Calculated properties

HSE predicts that Nb on Ga's site in zinc-blende GaP (F-43m) (charge +1, spin 1/2, about D2d symmetry) has a total gallium spin population of 0.12 electrons, a total niobium spin population of 0.83 electrons and a total phosphorus spin population of 0.05 electrons.
rev-vdW-DF2 predicts that the reaction iPr-dad* → CH3CH(CH3)NCHCHNC(CH3)CH3* + H* on Ni/Si-terminated NiSi(010) (axes b < a < c) (iPr-dad: 1,4-diisopropyl-1,4-diazabutadiene) (remark: this method missed its lab check) has a forward barrier E_a,fwd, referenced to the adsorbed reactant of 0.81 eV and an energy of the activated complex relative to the reactant in the gas phase of -2.47 eV.
HSE06 on r2SCAN geometries predicts that a Ga atom (with a share of the trapped electrons; neighbours O at 1.84, 1.88 and 1.95 Å; nearest metal Ga at 2.42 Å; 2.97 Å from the defect) at interstitial H (charge -1; as a hydroxyl; nearest metals Ga at 2.4 Å, Ga at 2.5 Å, Ga at 2.8 Å, Ga at 3.0 Å and Ga at 3.0 Å) in am-Ga2O3 (remark: such values missed their lab check; a learned potential made the glass; metals trap two of the electrons; includes a lasting rearrangement of the glass) has a NQCC C_Q for Ga-71 of -25.7 MHz and an electric field gradient asymmetry parameter of 0.66.
optB88-vdW//rev-vdW-DF2 predicts that the reaction RuCp2(g) + 15/4 Al(CH3)3(g) → RuAl(s) + 11/4 AlCp(g) + 15/2 CH4(g) (remark: this method missed its lab check, putting depositions too far uphill) has a ZPE-uncorrected reaction energy (electronic energies only) of -1.97 eV, a reaction free energy at 200 °C with each gas at 1 bar of -4.27 eV, a reaction free energy at 300 °C with each gas at 1 bar of -4.74 eV and a reaction free energy at 400 °C with each gas at 1 bar of -5.20 eV.
r2SCAN on HSE06 geometries predicts that the O–O complex (O_i–O_i) in cubic Y2O3 (No. 206) (charge -1, spin 1/2, about C1 symmetry, nucleus: Y with 7 O at 2.26 to 2.36 Å, 2.26 Å from the atom with the most spin) (remark: this charge is never the stable one; the isotropic part lacks core polarization) has a ⁸⁹Y isotropic hyperfine coupling constant of 7.43 MHz and an anisotropic ⁸⁹Y hyperfine parameter b (A∥ = a + 2b) of -0.54 MHz.
r²SCAN predicts that B at an interstitial site in β-Si3N4 (remark: the guest may have taken a host atom's site) has a nearest-neighbour B–N distance, charge state -3 of 1.69 Å.
rev-vdW-DF2//r2SCAN+rVV10 gives the reaction Si2H5* + H* → SiH2* + SiH4(g) (elimination from an adsorbed fragment; the group's SiH3 leaves with the other site's H, and its Si atom bonds to that site) at the two atoms of one dimer (Si-Si2H5 and Si-H) on hydrogen-passivated (2×1) reconstruction of the silicon (001) surface, outside the reaction site (A = 2.36 nm² per surface cell) (remark: not checked against measurements) a highest minimum-to-saddle barrier of 2.52 eV and a ΔE‡_rev, largest rise from a minimum to a saddle of 1.45 eV.
HSE gives a Co dopant on a La site in A-type La2O3 (charge -1, spin 3/2, about C3v symmetry, nucleus: O with 1 Co at 2.00 Å and 3 La at 2.43 to 2.49 Å, 2.0 Å from the atom with the most spin, mean of 3 alike) a ¹⁷O A-tensor eigenvalue of smallest magnitude of -4.96 MHz, a ¹⁷O principal hyperfine coupling constant (middle by magnitude) of -9.22 MHz, a largest-magnitude principal value of the ¹⁷O hyperfine tensor of -10.9 MHz and a core-polarization contribution to the ¹⁷O isotropic hyperfine coupling constant of 2.42 MHz.
r2SCAN+rVV10 predicts that cation-deficient rocksalt ZnO with 12.5% Ga and 6.25% compensating vacancies on the cation sublattice (stress-free, Zn39Ga6O48 SQS supercell, one configuration) has a lattice constant a of 4.239 Å.
RPBE on r2SCAN+rVV10 geometries gives an orthorhombic (Pca2_1) Hf0.5Zr0.5O2(111) ferroelectric capacitor with Ru(0001) electrodes at zero bias (6 cation planes thick, ordered alloy, hcp Ru strained to fit the film, abrupt single-domain model, polarization counted from cubic fluorite, with Zr in place of all the outermost cations at its top interface, at the top electrode) (remark: the same calculation in r2SCAN+rVV10 missed its lab check; includes any change in the interface's bonding) a ferroelectric modulation of the electron barrier height (polarisation away from minus towards the electrode) of -0.25 eV.
r2SCAN with semicore states predicts that an O atom (bonded to 1 In and 2 Ga at 1.83 to 2.12 Å) in In-Ga-Zn oxide (amorphous, 3:2:1 metal atomic ratio) (quenched sample no. 6, free of defects) (remark: such values missed their lab check; a learned potential made the glass) has a C_Q(¹⁷O) of 5.07 MHz.
HSE predicts that interstitial O near the interface of amorphous HfO2 on amorphous In3GaZn2O8 (4.3 Å into the amorphous In3GaZn2O8 from interface 2, bonded to 1 In + 2 O at charge +2, bonded to 3 In + 1 Zn at charge -2) (remark: one site in one model) has a total spin moment in charge state -2 of 0.00 Bohr magnetons, a minimum bond length at the O atom (O–In bond), charge state -2 of 2.072 Å and an atomic charge of O in the intrinsic atomic orbital basis, charge state -2 of -0.95 e.
GGA-PBEsol gives the band of the bend of OH bonded to two Hf (the higher in wavenumber of 2 such; one mode per cell) at the reacting site before the step O-H* + AlEt3 → O-AlEt2* + C2H6 on HfO2(-111) (monoclinic, hydroxylated, terminal OH 2.3/nm², bridging OH 2.3/nm²) (in-plane cell area of 1.3 nm²) (remark: not checked against measurements; rough, from few k-points) an absolute IR intensity A per cell (E ∥ surface, both directions summed) of 120 km/mol.
HSE06 on r2SCAN geometries gives an H atom (neighbours Zn at 1.63 Å (which has 3 O), Zn at 1.69 Å (3 O); nearest O at 2.29 and 2.58 Å) at an O vacancy with one H 3.9 Å away (charge -1; as H on metal; the missing O was bonded to 4 Zn; the metals nearest to the vacant site are Zn at 1.6 Å, Zn at 1.8 Å, Zn at 1.9 Å, Zn at 2.1 Å and Zn at 2.9 Å) in amorphous Ga-Zn oxide (Ga:Zn = 1:2) (remark: such values missed their lab check, which had only other elements; a learned potential made the glass; it may ionize in a larger cell; metals trap two of the electrons, and in HSE06 such forms are almost never as stable as charge +1) a nuclear quadrupole coupling constant C_Q of ²H of -0.052 MHz and an electric field gradient asymmetry parameter of 0.76.
HSE predicts that near-interface Si_Al in an a-Al2O3/a-InGa3Zn2O8 stack (1.9 Å into the amorphous Al2O3 from interface 2, at a site bonded to 4 O, Fermi level at the VBM of amorphous InGa3Zn2O8, against Si and fcc Al) (remark: one site in one model; a hybrid's energy for a metal is a doubtful reference; not checked against measurements) has a formation energy (q = +1) of -2.30 eV.
r2SCAN + T-matrix and Boltzmann transport predicts that a Sn dopant on an As site in InAs (1 × 10^20 defects per cm^3, each with charge +1 and 2 unpaired electrons, no phonon scattering by free carriers) (remark: this method missed its lab check on dopants that give free carriers; the defect's scattering is probably a little low; leaves out scattering by the defect's spin or reorientation; rough, as its electronic state depends on the k-points; the host's gap nearly or wholly closes in this functional; sensitive to a small gap between the defect's levels) has a phonon thermal conductivity at 200 K of 16.5 W/(m K), a phonon thermal conductivity at 400 K of 9.43 W/(m K) and a phonon thermal conductivity at 600 K of 6.58 W/(m K).
r2SCAN+rVV10 on rescaled r2SCAN geometries gives H trapped at a vacancy of Si in Ti3SiC2 (P63/mmc) (H next to 3 Ti, including the vacancy's formation, H taken from H2 gas, removed Si referred to the pure element) (remark: not checked against measurements) a solution energy without ZPE correction of 1.28 eV and a solution energy including r2SCAN zero-point energy of 1.35 eV.
RPBE//rev-vdW-DF2 gives the reaction CHC(O)CHC(O)O* + O* → CC(O)CHC(O)O* + OH* on Pt(111) (remark: not checked against measurements) a ΔE_rxn (species adsorbed separately) of 0.01 eV.
HISS + transition-state theory with r2SCAN prefactors gives interstitial hydrogen in amorphous indium zinc oxide (In:Zn = 1:1) (sample #1, 162 atoms) (remark: a learned potential made the glass; the activation energy is too high, to judge by measurements) a log₁₀(D₀ / cm² s⁻¹) for charge state +1, 100–400 °C of -1.4.
r²SCAN gives an O atom (bonded to 1 In and 3 Zn; 2.96 Å from the defect) at an O vacancy (charge 0; the missing O was bonded to 4 Zn; nearest metals Zn at 1.6 Å, Zn at 1.9 Å, Zn at 1.9 Å, Zn at 3.0 Å and In at 3.6 Å) in In-Ga-Zn oxide (amorphous, 1:1:4 metal atomic ratio) (remark: not checked against measurements; a learned potential made the glass; with the core hole its sign may differ) an initial-state contribution to the O 1s binding energy shift from the average over O atoms in the defect-free film of 0.32 eV and an initial-state oxygen 1s core-electron binding energy minus that of the same atom without the defect of 0.03 eV.
a collision-limit estimate on ωB97M-V//PBE0-D3(BJ) gives the gas-phase reaction InCl2(Me-amd) → InCl2 + Me-amd (Me-amd: N,N'-dimethylacetamidinato) (remark: not checked against measurements) an upper-limit estimate of log10(k_∞ / s⁻¹) at T = 200 °C of -17.7, an upper-limit estimate of log10(k_∞ / s⁻¹) at T = 300 °C of -11.1 and an upper-limit estimate of log10(k_∞ / s⁻¹) at T = 400 °C of -6.4.
PBEsol on HSE06 geometries gives N on O's site next to a vacancy of In in InGaZnO4 (P2/m) (Ga and Zn ordered in rows, charge +1, spin 1/2, on the In site with 6 O at a mean 2.19 Å and the O site with 1 Ga and 3 In at a mean 2.15 Å, about C1 symmetry, nucleus: In with 6 O at 2.13 to 2.42 Å, 2.84 Å from the atom with the most spin) a NQCC of ¹¹⁵In of 196 MHz and a Voronoi spin population of the atom of 0.004 electrons.
DLPNO-CCSD(T)/CBS//B3LYP-D4 plus ωB97M-V/SMD solvation predicts that acid hydrolysis of the Si–N bond in the silicon nitride cluster model Si(NH2)3-NH2 by H3O⁺ in aqueous solution (plus 2 explicit H2O, etchant conc. 1 M, proceeding associatively) (remark: this method missed its lab check; ωB97M-V's Si-N barriers are far below those from measured etch rates) has a free energy of activation ΔG_act (25 °C, max. rise from reactants or any prior minimum) of 39.3 kJ mol⁻¹ and a log10(k_Eyring/s⁻¹) per bond at 25 °C with 1 mol/L etchant of 5.9.
LDA on PBEsol geometries predicts that antisite mixing between the sublattices of TiSi (No. 62) (long-range order parameter S = 0.75 (S = 1 fully ordered, S = 0 fully random), ferromagnetic starting moments) (remark: the lattice partly rebuilt itself on relaxing; a cell changed shape, which a film might not allow; relaxed without spin) has a density of states at the Fermi level of 0.63 states/(eV atom) and an energy per atom relative to the perfect crystal of 0.289 eV per atom.